Computed values

formula & symmetry & case & functional & remark & result & experimental value \\
\hline
Na$_2$HgBr$_2$Cl$_2$ & Cmmm & - & r2SCAN & - & mean nearest-neighbour (NN) distance of chlorine for a coordination number of 4 2.802 angstrom & - \\
L21 ScCo$_2$Sn & - & - & v2-sregTM & - & net magnetic moment μ 0.3 Bohr magnetons per atom & saturation moment per atom = 0.255 μB (at 4.2 or 5 K) \\
Y$_6$WO$_{12}$ (yttrium tungsten oxide) & R$\bar{3}$ & -1.5% biaxial strain in the (11-20) plane & PBEsol & - & static dielectric constant κ 22 & - \\
BaNbNO$_2$ & P4mm & - & LDA & doubtful: it includes the strain energy of another functional's geometry & formation energy -2.6 eV per atom & - \\